DFT results

K6MnO4 in P63mc, spins alternating (0001) planes
functional: PBE+U
remark: doubtful: it includes the strain energy of another functional's geometry
energy relative to the ferromagnetic start: -20.67 meV per Mn atom

BaSrMn₂O₅ in #26, spin-restricted
functional: revPBE
remark: doubtful: it includes the strain energy of another functional's geometry
energy relative to the ferromagnetic start: 1521 meV per Mn atom

Mn2Sb2Te5 in P-3m1, spins alternating (10-11) planes
functional: r2SCAN meta-GGA
remark: doubtful: it includes the strain energy of another functional's geometry
energy relative to the ferromagnetic start: -14.54 meV per Mn atom

Cd₃Mn₂Te₅ in #166, spin-restricted
functional: r2SCAN meta-GGA
remark: doubtful: it includes the strain energy of another functional's geometry
energy relative to the ferromagnetic start: 2566 meV per Mn atom

antiperovskite Mn₃ZnC in #221, antiferromagnetic order between adjacent (111) planes
functional: LAK
remark: doubtful: it includes the strain energy of another functional's geometry
energy relative to the ferromagnetic start: 288.0 meV per Mn atom

Sr₂Mn₂O₅ in #55, spin-restricted
functional: WC
remark: doubtful: it includes the strain energy of another functional's geometry
energy relative to the ferromagnetic start: 1026 meV per Mn atom

CdMnSeTe in #160, antiferromagnetic order between adjacent (0001) planes
functional: DFT (PBE)
remark: doubtful: it includes the strain energy of another functional's geometry
energy relative to the ferromagnetic start: -4.80 meV per Mn atom

K₆MnTe₄ in #186, spin-restricted
functional: DFT (PBEsol)
energy relative to the ferromagnetic start: 2670 meV per Mn atom

Mn2GaAlSn2 in P4mm, spins alternating (100) planes
functional: LAK
remark: doubtful: it includes the strain energy of another functional's geometry
energy relative to the ferromagnetic start: -35.59 meV per Mn atom

ZnMnSeTe in #166, spin-restricted
functional: WC
remark: doubtful: it includes the strain energy of another functional's geometry
energy relative to the ferromagnetic start: 870.0 meV per Mn atom

ZrAl3-type MnPd₃, antiferromagnetic order between adjacent (110) planes
functional: PW91
remark: doubtful: it includes the strain energy of another functional's geometry
energy relative to the ferromagnetic start: -19.99 meV per Mn atom

Y2Mn2S7 in Fd-3m, no spin
functional: r2SCAN meta-GGA
remark: doubtful: it includes the strain energy of another functional's geometry
energy relative to the ferromagnetic start: 2049 meV per Mn atom

cubic perovskite potassium manganese trifluoride in #221, antiferromagnetic order between adjacent (110) planes
functional: rev-vdW-DF2+U
remark: doubtful: it includes the strain energy of another functional's geometry
energy relative to the ferromagnetic start: -9.55 meV per Mn atom

MnB4 in Immm, no spin
functional: DFT-LDA
remark: doubtful: it includes the strain energy of another functional's geometry
energy relative to the ferromagnetic start: 16.56 meV per Mn atom

BaMnO₃ (barium manganite) in #186, spin-restricted
functional: DFT (PBE)
remark: doubtful: it includes the strain energy of another functional's geometry
energy relative to the ferromagnetic start: 942.0 meV per Mn atom

Mn₂O₃ (manganese sesquioxide) in #167, antiferromagnetic order between adjacent (101̄0) planes
functional: DFT (PBEsol)
energy relative to the ferromagnetic start: 25.53 meV per Mn atom

BaSrMn₂O₆ in #187, antiferromagnetic order between adjacent (0001) planes
functional: PBEsol+U
remark: doubtful: it includes the strain energy of another functional's geometry
energy relative to the ferromagnetic start: -100.1 meV per Mn atom

Mn₃InC in #221, spin-restricted
functional: r2SCAN meta-GGA
remark: doubtful: it includes the strain energy of another functional's geometry
energy relative to the ferromagnetic start: 648.5 meV per Mn atom

MgMn₆Sn₆ in #191, antiferromagnetic order between adjacent (0001) planes
functional: DFT (PBE)
remark: doubtful: it includes the strain energy of another functional's geometry
energy relative to the ferromagnetic start: 28.97 meV per Mn atom

Mn₆MgInC₂ in #225, antiferromagnetic order between adjacent (111) planes
functional: DFT-LDA
remark: doubtful: it includes the strain energy of another functional's geometry
energy relative to the ferromagnetic start: 41.78 meV per Mn atom

MgMn4O8 in R-3m, no spin
functional: r2SCAN meta-GGA
remark: doubtful: it includes the strain energy of another functional's geometry
energy relative to the ferromagnetic start: 1576 meV per Mn atom

YMn2GeC in Cmcm, spins alternating (100) planes
functional: optB86b-vdW
remark: doubtful: it includes the strain energy of another functional's geometry
energy relative to the ferromagnetic start: 45.13 meV per Mn atom

Mn₃Sn in #194, spin-restricted
functional: PW91
remark: doubtful: it includes the strain energy of another functional's geometry
energy relative to the ferromagnetic start: 266.1 meV per Mn atom

CdMn₃Te₄ in #164, spin-restricted
functional: DFT (PBEsol)
remark: doubtful: it includes the strain energy of another functional's geometry
energy relative to the ferromagnetic start: 345.0 meV per Mn atom